First-principles data

## hcp vanadium (P63/mmc)
DFT (r2SCAN) results
density of states within about 0.2 eV of the Fermi level: 1.718 states/eV per atom
mean Fermi velocity: 3.148 10⁵ m/s
energy relative to the bcc structure: 265.7 meV/atom

## InB2 (P6/mmm)
SCAN results
density of states within about 0.2 eV of the Fermi level: 0.248 states/eV per atom
mean Fermi velocity: 13.35 10⁵ m/s

## Au3 Sb1 Sr4 (I4/mmm), +2% (001) biaxial strain
hybrid DFT (HSE06) results
density of states within about 0.2 eV of the Fermi level: 0.465 states/eV per atom
energy relative to the unstrained cell: 6.345 meV/atom
mean in-plane stress, positive in tension: 1.475 GPa

## Mg4GaSn5 (P4/mmm), +3% uniaxial strain along [110]
r2SCAN+rVV10 results
density of states within about 0.2 eV of the Fermi level: 0.404 states/eV per atom
energy relative to the unstrained cell: 0.908 meV/atom
uniaxial stress, positive in tension: 0.459 GPa

## L10 VRh, -1% uniaxial deformation along [100]
DFT-PBEsol results
density of states within about 0.2 eV of the Fermi level: 1.072 states/eV per atom
mean Fermi velocity: 4.512 10⁵ m/s
energy relative to the unstrained cell: 1.447 meV/atom
uniaxial stress, positive in tension: -3.604 GPa

## Hf6CO2 (P-31m)
HISS results
density of states within about 0.2 eV of the Fermi level: 0.520 states/eV per atom

## Li2 Pt3 Ti1 (Cmmm), same cell size and shape as TiPt3Au2
DFT (r2SCAN) results
density of states within about 0.2 eV of the Fermi level: 0.429 states/eV per atom

## Bi1 S1 Sn1 (C2/m)
vdW-DF-cx results
density of states within about 0.2 eV of the Fermi level: 0.250 states/eV per atom

## Hf1 Sn1 Ta1 Te6 (P3m1)
r2SCAN+rVV10 results
density of states within about 0.2 eV of the Fermi level: 0.425 states/eV per atom

## ordered YP0.25As0.25Sb0.5 (P2/m)
DFT-PBEsol results
density of states within about 0.2 eV of the Fermi level: 0.165 states/eV per atom

## Cu2 In2 Sb1 Sn1 (R3m), same cell size and shape as Au2In2SnSb
DFT (r2SCAN) results
remark: doubtful
density of states within about 0.2 eV of the Fermi level: 0.375 states/eV per atom

## Ba2 Li3 Se2 Te2 (I4/mmm)
DFT-PBEsol results
density of states within about 0.2 eV of the Fermi level: 0.178 states/eV per atom

## Cu4 Mg1 P2 (R-3m), +2% uniaxial deformation along [11-20]
DFT (r2SCAN) results
density of states within about 0.2 eV of the Fermi level: 0.126 states/eV per atom
energy relative to the unstrained cell: 1.280 meV/atom
uniaxial stress, positive in tension: 1.822 GPa

## Cr4 Mn3 Ru1 (Pmmm)
DFT (LDA) results
density of states within about 0.2 eV of the Fermi level: 1.659 states/eV per atom

## B2 V3 (P4/mbm), -0.8% (001) biaxial strain
DFT-PBEsol results
density of states within about 0.2 eV of the Fermi level: 0.357 states/eV per atom
energy relative to the unstrained cell: 2.376 meV/atom
mean in-plane stress, positive in tension: -4.870 GPa

## Ta1 Te6 Zr2 (C2/m)
hybrid DFT (HSE06) results
density of states within about 0.2 eV of the Fermi level: 0.334 states/eV per atom

## germanium selenide (Pm-3m)
DFT (r2SCAN) results
density of states within about 0.2 eV of the Fermi level: 0.558 states/eV per atom
mean Fermi velocity: 7.411 10⁵ m/s

## ErCuO3 (R-3c)
DFT (r2SCAN) results
remark: not the ground state
density of states within about 0.2 eV of the Fermi level: 0.226 states/eV per atom
spin polarisation near the Fermi level: 0.26 %
largest spin moment on one atom: 2.906 μB

## Al2 Ni1 Ti1 (P4/mmm)
hybrid DFT (HSE06) results
density of states within about 0.2 eV of the Fermi level: 0.296 states/eV per atom
mean Fermi velocity: 6.760 10⁵ m/s

## Cu7 Rh1 (Fm-3m), +2% (001) biaxial strain
r2SCAN+rVV10 results
density of states within about 0.2 eV of the Fermi level: 0.419 states/eV per atom
energy relative to the unstrained cell: 3.511 meV/atom
mean in-plane stress, positive in tension: 2.300 GPa

## Ag1 Ni3 Sn3 (Cm), same cell size and shape as Ni3CuSn3
DFT (LDA) results
density of states within about 0.2 eV of the Fermi level: 0.503 states/eV per atom

## O1 Zr2 (P42/mnm)
rMS-RPBEl results
density of states within about 0.2 eV of the Fermi level: 0.496 states/eV per atom

## Se4 Sn2 Te2 Ti1 (C2/m)
rev-vdW-DF2 results
remark: doubtful: it relaxed to a cell whose proportions differ from the given one's by over 8%
density of states within about 0.2 eV of the Fermi level: 0.655 states/eV per atom

## ordered Hf0.5Ti1.5P (I4mm)
hybrid DFT (HSE06) results
density of states within about 0.2 eV of the Fermi level: 0.381 states/eV per atom
shear modulus (Hill average): 89.31 GPa
Young's modulus (Hill average): 227.5 GPa
elastic constant C11: 247.4 GPa
elastic constant C12: 142.3 GPa
elastic constant C13: 97.55 GPa

## niobium monoxide (Pm-3m), [001], [110] shear strain component = +4.5%
OFR2 results
density of states within about 0.2 eV of the Fermi level: 0.382 states/eV per atom
energy relative to the unstrained cell: 8.866 meV/atom
shear stress: 5.160 GPa

## Bi1 C1 Ga1 (R-3m), same cell size and shape as GaBiO
r2SCAN+rVV10 results
density of states within about 0.2 eV of the Fermi level: 0.481 states/eV per atom

## nickel carbodiimide (P63/mmc), same cell size and shape as PbCN2
DFT-PBEsol results
remark: doubtful
density of states within about 0.2 eV of the Fermi level: 0.401 states/eV per atom

## Ba2 Cu1 Pt1 Zn6 (Fm-3m)
DFT (r2SCAN) results
remark: doubtful
density of states within about 0.2 eV of the Fermi level: 0.623 states/eV per atom

## Ni1 Rh1 Ti4 (P4/mmm), -3% (001) biaxial strain
DFT (r2SCAN) results
remark: doubtful: the average over energy may be far from the value at the Fermi level itself, and can even change the other way
density of states within about 0.2 eV of the Fermi level: 0.660 states/eV per atom

## Co2 Ni1 Pd1 (P4/nmm)
HISS results
density of states within about 0.2 eV of the Fermi level: 0.295 states/eV per atom
spin polarisation near the Fermi level: -32.85 %
largest spin moment on one atom: 2.318 μB

## B19 WIr (Pmma), [001], [100] shear strain component = +1.12%
hybrid DFT (HSE06) results
density of states within about 0.2 eV of the Fermi level: 0.489 states/eV per atom
mean Fermi velocity: 6.433 10⁵ m/s

## Al1 Fe2 La1 O6 (P4/mmm)
DFT (r2SCAN) results
density of states within about 0.2 eV of the Fermi level: 0.280 states/eV per atom
spin polarisation near the Fermi level: -20.68 %
largest spin moment on one atom: 3.403 μB